Calculated properties

wurtzite AlN, defect pair of substitutional gallium on the aluminum site and substitutional calcium on the aluminum site, charge 0, spin 1/2, about C1 symmetry, nucleus: Al with 4 N at 1.87 to 1.90 Å, 4.51 Å from the atom with the most spin by DD-PBE0 on HSE06 geometries (remark: rough, as it's sensitive to the k-mesh; the isotropic part lacks core polarization) => isotropic ²⁷Al HFCC 3.30 MHz, ²⁷Al anisotropic hyperfine constant b (A∥ = a + 2b) 1.64 MHz